Simulation summary

At the r2SCAN meta-GGA level, K2Cu3O2I (R-3m) shows a net magnetic moment of 0.00 μB/atom.
At the r2SCAN+rVV10 level, the Zn2SbAs (001) surface (P212121, #19) shows an ionization energy of 4.72 eV.
At the HSE06 hybrid DFT level, MgSnVO3F3 (P21/c, #14) (remark: without scattering by spins) shows a lattice thermal conductivity along a at 300 K by the Boltzmann equation in HSE06 of 7.45 W/(m K), a lattice thermal conductivity along b at 300 K by the Boltzmann equation in HSE06 of 9.54 W/(m K), a lattice thermal conductivity along c at 300 K by the Boltzmann equation in HSE06 of 11.32 W/(m K), a mean lattice thermal conductivity with one isotope of each element at 300 K by the Boltzmann equation in HSE06 of 9.57 W/(m K) and a lattice thermal conductivity in its best direction at 300 K by the Boltzmann equation in HSE06 of 11.52 W/(m K).
At the r2SCAN meta-GGA level, NbWC2 (Pmm2, #25) (remark: the magnetic order is undecided) shows a net magnetic moment of 0.07 μB/atom.
According to a learned potential, HgGe2Si20P6H6 (R-3) (pair: Ge Si) has a cost of the cheapest exchange of two atoms by a learned potential, in cells that it relaxed and DFT didn't of 0.12 eV and a height of the lowest other order in the smallest cells, or in any if it lies clearly below the crystal, by a learned potential, in cells that it relaxed and DFT didn't of 3 meV per atom.
At the r2SCAN meta-GGA level, Cs4Sc2S5 (P-1, #2) shows a formation energy of -1.77 eV/atom.
According to r2SCAN meta-GGA, the Sc2TcNi (101) surface (P4/mmm, #123) has a surface energy of 1.61 J/m2.
At the r2SCAN meta-GGA level, Ti5W3C8 (R-3m, #166) shows a formation energy of -0.68 eV/atom.